DFT results

[DFT (r2SCAN)] rhombohedral Ba2LaTaO6 (space group No. 148): average volume per atom = 16.2 A^3/atom
[PET-MAD-S 1.6 (machine-learned potential)] MgCd2HgS4 (space group Pm), +2.4% uniaxial strain along [001]: average volume per atom = 25.0 A^3/atom
[vdW-DF2] tetragonal Y2GaAlC (space group No. 123): average volume per atom = 20.4 A^3/atom
[hybrid DFT (HSE06)] trigonal CsAlBiH (space group No. 156): average volume per atom = 30.4 A^3/atom
[r2SCAN+D3(BJ)-ATM] monoclinic CaPdO3 (space group No. 12): average volume per atom = 12.4 A^3/atom
[MACE-MPA-0 (machine-learned potential)] Ba2Zn2SiGe (space group P-6m2): average volume per atom = 28.0 A^3/atom
[DFT (LDA)] orthorhombic MgSe (space group No. 36): average volume per atom = 25.3 A^3/atom
[DFT (r2SCAN)] tetragonal TiCo2Al2 (space group No. 139), at a pressure of 6 GPa (remark: doubtful): average volume per atom = 12.8 A^3/atom
[DFT (r2SCAN)] Ru2IrSi3 (space group P4/mmm): average volume per atom = 12.7 A^3/atom
[DFT (LDA)] cubic SrCaMgGa (space group No. 216): average volume per atom = 27.2 A^3/atom
[DFT-PBEsol] rhombohedral Ga3BP4 (space group No. 160), at a pressure of 5 GPa: average volume per atom = 17.1 A^3/atom
[hybrid DFT (HSE06)] orthorhombic Hf4Nb4MgIn (space group No. 65): average volume per atom = 20.4 A^3/atom